rhombohedral Ca₂NAt (space group R-3m) | hybrid DFT (HSE06) | calculated Eg 2.51 eV
monoclinic Ca₂YPaN₄ (space group P2/m) | DFT (r2SCAN) | calculated smallest same-k valence-to-conduction gap with SOC 1.56 eV
tetragonal LaRh₂Sb₂ (space group P4/nmm) | DFT (r2SCAN) | logarithmic derivative of the magnetic moment with respect to volume 2.30 | bulk modulus 122 GPa
tetragonal Cu₄Au₄Ge (space group I4/mmm) | DFT (r2SCAN) | imaginary part of the dielectric constant due to interband transitions at 0.5 eV 138 | imaginary part of the dielectric constant due to interband transitions at 0.75 eV 71 | imaginary part of the dielectric constant due to interband transitions at 1 eV 36 | imaginary part of the dielectric constant due to interband transitions at 1.25 eV 21 | imaginary part of the dielectric constant due to interband transitions at 1.5 eV 17 | imaginary part of the dielectric constant due to interband transitions at 2 eV 10